Calculated properties

At the TASK level, an O vacancy with added F near the interface of amorphous ZrO2 on amorphous Al2O3 (0.1 Å into the amorphous Al2O3 from interface 1) (remark: one site in one model; one charge is only metastable; the glass itself may hold the carrier; the defect moves or rebonds away from this site; includes a wider rearrangement of the stack; the same calculation in HSE06 missed its lab check) shows an ε(+2/+1) − E$_{VBM}$, a-ZrO$_{2}$ of 0.02 eV.